Compound	Case	Functional	Remark	Result
C₂H₄* → CH₂CH* + H* step on the Si-terminated IrSi(011) slab (axes b < a < c)	-	harmonic transition-state theory on r2SCAN+rVV10//rev-vdW-DF2	the same calculation in rev-vdW-DF2 missed its lab check on barriers	log10(kf/s⁻¹) at 200 °C 5.7; log10(kf/s⁻¹) at 300 °C 6.9; log10(kf/s⁻¹) at 400 °C 7.8; log10 of the site-normalized backward rate constant in s⁻¹ at unit coverages, 300 °C 6.1; log10 of the reaction probability per incident gas molecule at 300 °C 0.0
NiSi(010) surface step CHNH₂(ad) → CHNH(ad) + H(ad) (Ni/Si-terminated, cell edges b < a < c)	-	harmonic transition-state theory on rev-vdW-DF2	this method missed its lab check on barriers	log10(kf/s⁻¹) at 200 °C 5.9; log10(kf/s⁻¹) at 300 °C 7.1; log10(kf/s⁻¹) at 400 °C 8.0; log10 of the site-normalized backward rate constant in s⁻¹ at unit coverages, 300 °C 4.1
reaction Cu(iPr-amd)* + O* → Cu(CH3CH(CH3)NC(CH3)NC(CH3)CH3)* + OH* on Cu(111)	iPr-amd: N,N'-diisopropylacetamidinate	harmonic transition-state theory on r2SCAN+rVV10//rev-vdW-DF2	the same calculation in rev-vdW-DF2 missed its lab check on barriers	log10 of the forward rate constant in site⁻¹ s⁻¹ at 200 °C and unit coverages 5.7; log10 of the forward rate constant in site⁻¹ s⁻¹ at 300 °C and unit coverages 7.1; log10 of the forward rate constant in site⁻¹ s⁻¹ at 400 °C and unit coverages 8.1; log10 of the site-normalized backward rate constant in s⁻¹ at unit coverages, 300 °C 0.3
CH dissociation (CH* → C* + H*) on Rh(111) with atomic iodine preadsorbed at 6.0 nm⁻²	supercell area of 1.01 nm²	harmonic transition-state theory on optB88-vdW//rev-vdW-DF2	the same calculation in rev-vdW-DF2 missed its lab check on clean surfaces' barriers	log10(kf/s⁻¹) at 200 °C -0.5; log10(kf/s⁻¹) at 300 °C 2.0; log10(kf/s⁻¹) at 400 °C 3.7; log10 of the site-normalized backward rate constant in s⁻¹ at unit coverages, 300 °C 7.7
cyclo[C(CH₂CH₃)CH₂CH₂CH₂CH]_ads → cyclo[C(CH₂CH₃)CH₂CH₂CHCH]_ads + H_ads at the ruthenium (10-15) surface	-	harmonic transition-state theory on rev-vdW-DF2	this method missed its lab check on barriers	log10(kf/s⁻¹) at 200 °C 12.0; log10(kf/s⁻¹) at 300 °C 12.3; log10(kf/s⁻¹) at 400 °C 12.5; log10 of the site-normalized backward rate constant in s⁻¹ at unit coverages, 300 °C 7.2; log10 of the reaction probability per incident gas molecule at 300 °C 0.0
the reaction Co(CO)2(NO)* → Co(CO)2* + NO* on Al/Co-terminated CoAl(110)	-	harmonic transition-state theory on RPBE//rev-vdW-DF2	-	log10(kf/s⁻¹) at 200 °C 2.0; log10(kf/s⁻¹) at 300 °C 3.8; log10(kf/s⁻¹) at 400 °C 5.0; log10 of the site-normalized backward rate constant in s⁻¹ at unit coverages, 300 °C 4.9
Mo(OH)* → Mo* + OH* on the Mo(321) surface	-	harmonic transition-state theory on RPBE//rev-vdW-DF2	-	log10(kf/s⁻¹) at 200 °C 8.7; log10(kf/s⁻¹) at 300 °C 9.4; log10(kf/s⁻¹) at 400 °C 10.0; log10 of the site-normalized backward rate constant in s⁻¹ at unit coverages, 300 °C 6.4
formation of SiN(C(CH₃)(NCH(CH₃)₂))(CH(CH₃)₂)* and H* from SiHN(C(CH₃)(NCH(CH₃)₂))(CH(CH₃)₂)* on the CoSi(100) surface terminated by Co and Si atoms	-	harmonic transition-state theory on optB88-vdW//rev-vdW-DF2	the same calculation in rev-vdW-DF2 missed its lab check on barriers	log10(kf/s⁻¹) at 200 °C 9.0; log10(kf/s⁻¹) at 300 °C 9.7; log10(kf/s⁻¹) at 400 °C 10.3; log10 of the site-normalized backward rate constant in s⁻¹ at unit coverages, 300 °C 11.3